DFT results

PET-OMAD-S (machine-learned potential) predicts that a neutral vacancy on the Nb sublattice (site 2 of 2) in CrN2Nb2W (P4mm) (24-atom supercell, elemental reference states) has a defect formation energy of 3.08 eV.
rVV10 gives a 2D sheet of BN (P-6m2) (1 monolayer) an electron affinity (EA) of 1.33 eV. In the lab, BN (cubic, F-43m) shows an electron affinity of -0.3 eV.
DFT-PBEsol gives the (0 0 1) facet of rock salt BiSc (Fm-3m) (slab thickness = 5.9 Å) (remark: doubtful) a mean density of states in a window of roughly ±0.2 eV centred on EF of 0.222 states/eV per atom.
TPSS gives a 2D sheet of Hf4S7Se an electron affinity (EA) of 5.17 eV.
DFT-PBE predicts that the (100) surface of Cd4ZnTe5 (Imm2) (9.2 Å film) has an average nearest-neighbor distance ⟨dNN⟩ of 2.741 Å, a distance between the top and bottom atomic planes of the slab of 7.526 Å and a shortest interatomic distance of 2.618 Å.
HSE06@PBE gives a sheet of InGaSe2 (Cm) (2 layers) an IP of 5.93 eV.
HSE06@PBE gives the (1 0 1) facet of Bi2O2Se (I4/mmm) (slab thickness = 7.5 Å) an IP of 5.36 eV. Experiment gives Bi2O2Se (I4/mmm) an ionisation energy of 5.1 eV (n-type, valence band level).
DFT-PBE predicts that the (0 1 0) facet of AgW2 (Fmmm) (slab thickness = 4.4 Å) has a mean density of states in a window of roughly ±0.2 eV centred on EF of 0.736 states/eV per atom.
revPBE predicts that the (1 1 1) facet of Cu2O (Pn-3m) (slab thickness = 4.9 Å) has an electron affinity (EA) of 4.17 eV. In experiments on Cu2O (cuprite, Pn-3m), the electron affinity is 3.1 eV (300 K, approximate value).
DFT-PBEsol gives the (100) surface of Ti3Cr2N5 (C2/m) (12.8 Å film) a mean density of states in a window of roughly ±0.2 eV centred on EF of 0.402 states/eV per atom, a spin polarization near the Fermi level of -21.73 % and a max. atomic spin moment ms of 1.730 μB.
DFT-PBEsol predicts that a neutral vacancy on the Cs sublattice in ClCs2F (R-3m) (28-atom supercell, -1.2% in-plane biaxial strain, (0001)-oriented in the ordered crystal's frame) has an average nearest-neighbor outward relaxation at the defect site of 0.269 Å and a max. displacement of host atoms of 0.352 Å.
vdW-DF-C09 predicts that the (001) surface of rock-salt MnO (Fm-3m) (4.3 Å film) (remark: not the ground state) has a net spin moment of 2.38 μ_B/atom.
DFT-PBE gives Sc2In2AlN5 (C2/m) (remark: doubtful: it includes the strain energy of another functional's geometry) a formation energy of -0.97 eV atom⁻¹.
DFT (LDA) gives a neutral Se-on-S antisite in Ga4Se3S (P3m1) (32-atom cell, from the pure elements) (remark: doubtful: it includes the strain energy of another functional's geometry) a defect formation energy of 0.23 eV.
DFT-PBE predicts that the (1 1 1) facet of AuCo3 (Pm-3m) (slab thickness = 4.2 Å) (remark: doubtful) has a mean density of states in a window of roughly ±0.2 eV centred on EF of 0.642 states/eV per atom and a spin polarization near the Fermi level of -47.12 %.
DFT-PBE predicts that the (1 0 0) facet of As5Ga3In2 (C2) (slab thickness = 18.5 Å) (remark: doubtful: it includes the strain energy of another functional's geometry) has a surface energy of 0.67 J m-2.